Computed values

orthorhombic AlCu3 (Pmmn, #59), interstitial oxygen atom (O_i), cell chosen so that a < b by r2SCAN (remark: not checked against measurements) → formation energy relative to that of O's most stable site (extreme Cu-rich limit, where a native defect costs no energy) 0.00 eV, formation energy relative to that of O's most stable site (extreme Al-rich limit, where a native defect costs no energy) 0.11 eV, formation energy relative to that of O's most stable site (chemical potentials midway between their two extremes) 0.02 eV